DFT results

formula	space group	case	method	remark	result
cubic LiS	Fm-3m, #225	-	HSE06	doubtful: it includes the strain energy of another functional's geometry	formation energy -0.38 eV per atom
tetragonal ordered Ba0.25Ca0.75S	P4/mmm, #123	at the lattice parameters of BaSr3S4	GGA-PBEsol	-	theoretical smallest direct gap 2.191 eV
monoclinic Hg2Cd2Se3S	Pm, #6	-	HSE06	-	volume 28.4 Å³ per atom
monoclinic Cu3Pt2Rh2	C2/m, #12	-	vdW-DF	doubtful: it includes the strain energy of another functional's geometry	formation energy 0.02 eV per atom
trigonal ZrHf3S7Se	P3m1, #156	-	rev-vdW-DF2	-	median energy of the optical transitions 3.403 eV; hole mass (harmonic mean over directions) 0.312 m_e
cubic Al12NbTi3	Im-3m, #229	-	SevenNet-0 (machine-learned potential)	-	formation energy -0.47 eV per atom
orthorhombic GaBPAs	Pmm2, #25	-	SCAN	-	hole mass (harmonic mean over directions) 0.219 m_e
tetragonal Ni3Pt4Mo	I4/mmm, #139	at p = 1.5 GPa	r²SCAN	-	density of states within about 0.2 eV of the Fermi level 1.273 states/eV per atom